Simulation summary

monoclinic Co₂Pt₄Ni₃ (100) surface (C2/m, #12), 12.2 Å film
functional: DFT-HSE06
calculated bandgap: 0.0 eV

monoclinic NiCu₂Al₂ (010) surface (Cm, #8), 3.5 Å film
functional: optB86b-vdW
calculated bandgap: 0.0 eV